Computed values

Compound  Symmetry  Method  Result
InNbO4  Pnc2  r2SCAN  magnitude of the Nb quadrupole coupling constant 82.2 MHz; max. NQR freq. (Nb) 12.8 MHz
LiBaHoTe3  Cmcm  r2SCAN+rVV10  formation energy -1.74 eV atom⁻¹
C9H19BN4O5  Cc  r2SCAN+rVV10 shifted to the HSE06 gap  refractive index in the long-wavelength limit 1.61; optical dielectric constant 2.60; refractive index n (λ = 589 nm) 1.63; static electronic birefringence 0.057; refractive-index anisotropy at 589 nm 0.059; constringence 75
UHf3Se8  C2/m  r2SCAN+rVV10  magnitude of ms(U) with SOC 1.75 μB
CaLa4Co2  P-1  r2SCAN  magnitude of the Co quadrupole coupling constant 109 MHz; max. NQR freq. (Co) 23.3 MHz
SrPaUS6  P-31c  r2SCAN+rVV10  Pa 6d orbital occupancy per atom 2.7; Pa 5f orbital occupancy per atom 1.6; protactinium 5f band centre (filled states only, valence band top at zero) -1.44 eV; U 6d orbital occupancy per atom 2.6; U 5f orbital occupancy per atom 2.8; uranium 5f band centre (filled states only, valence band top at zero) -0.91 eV
HgPt2Se3  P-3m1  r2SCAN  average Bader charge of Hg 0.31 e; average Bader charge of Pt 0.05 e; average Bader charge of Se -0.13 e
Ga3Al8  C2/m  r2SCAN  reflectance at 450 nm 92 %; reflectance at 550 nm 91 %; reflectance at 633 nm 90 %; reflectance at 650 nm 90 %